Calculated properties

According to DFT-PBEsol, Ni at the Σ5 (210)[001] symmetric tilt grain boundary in bcc Mo (1.13 solute atoms per nm²) (remark: the same calculation in r2SCAN missed its lab check) has an E_seg at the most stable site (reference: most stable site in bulk Mo, negative = bound) of -1.49 eV. According to DFT-PBEsol, Zr diffusion along the coincidence interface of Mo(001) with TiN(001) (matched at 8:9 surface cells, rotated by 45°, TiN strained by -0.7% and -0.7%) (remark: the same calculation in r2SCAN missed its lab check; an idealized interface) has a segregation energy referenced to the solute's lowest-energy site in bulk Mo (negative values favor segregation) of -1.47 eV.